{"formula": "RhPtNiGa", "sg": "F-43m", "xc": "LDA", "volume [Å³ per atom]": 12.8}
{"formula": "Sn4Ge5Si5", "sg": "#160", "case": "+1% biaxial strain in the (0001) plane", "xc": "r²SCAN", "strain normal to the (0001) plane [%]": -0.398}
{"formula": "Co4Al2Si3Ge", "sg": "#8", "case": "at 10 GPa", "xc": "optPBE-vdW", "volume [Å³ per atom]": 12.1}
{"formula": "Sb4SeTe5", "sg": "#44", "case": "at 3 GPa", "xc": "r²SCAN", "volume [Å³ per atom]": 29.2}
{"formula": "Mg2Ge2Sb3P", "sg": "#5", "xc": "HISS+SOC", "calculated smallest direct gap [eV]": 1.332}
{"formula": "Na5PO4Te", "sg": "#129", "xc": "HSE06", "density [g/cm³]": 2.677, "mean distance to the nearest neighbour [Å]": 2.021, "lattice constant a [Å]": 7.272, "lattice constant c [Å]": 7.917, "mean distance from the Na site to its first shell of neighbours [Å]": 2.315}
{"formula": "CoRuAs", "sg": "F-43m", "xc": "PBEsol", "remark": "without LO-TO splitting", "top optical phonon [cm⁻¹]": 287}
{"formula": "C5H5NO3S", "sg": "#14", "case": "at 6 GPa", "xc": "rVV10", "mean electron mass [electron masses]": 1.66}